* HfNb$_{2}$C$_{2}$ (space group C2/m), zirconium incorporated on the hafnium sublattice, on 1 of 7 sublattice sites: r2SCAN+SOC (remark: doubtful: it includes the strain energy of another functional's geometry) substitutional energy 0.00 eV
* Pd$_{4}$Pt$_{4}$Sn (space group I4/mmm): PBEsol+DMFT maximum PM-phase persistent d-shell moment 0.058 Bohr magnetons, maximum equal-time d-shell moment 0.726 Bohr magnetons, QP mass enhancement 1.050